O-site N dopant in a-InGaZnO4 (270 K/ps quench), local environment of the original O: Ga–O 1.87 and 1.92 Å, In–O 2.18 Å, Zn–O 2.22 Å by HSE06 (remark: a learned potential made the glass; not checked against measurements, and a related check on crystals missed; a single hole may be bound too weakly; one site in one model; may include the glass's own relaxation) → effective correlation energy U -0.15 eV